Computed values

[r2SCAN+rVV10] SiO2(101) (α-cristobalite, 4.9 Cl/nm²), etch step (*O)3SiCl + HF(g) + H2O(g) → (*O)2SiClF + *OH + H2O(g) (HF breaking the Si-O back bond, with H2O as the proton's relay), 1.63 nm² surface cell (remark: so low a frequency is only rough): lower bound on the transition state's imaginary frequency = 36 cm-1